DFT results

With GGA-PBEsol, we obtain for Ta3Re4Al(101) surface in I4/mmm, #139 a surface energy of 3.47 J/m^2.
With r2SCAN+rVV10, we obtain for AgMgGaSe3(112) surface in Cm, #8 a surface energy of 0.51 J/m^2.
Calculations on SrCu2Si(0001) surface in P6_3/mmc, #194 with r²SCAN yield a surface energy of 0.94 J/m^2.
Calculations on Ag2ZnSnS4(112) surface in I-42m, #121 with r²SCAN yield a surface energy of 0.49 J/m^2.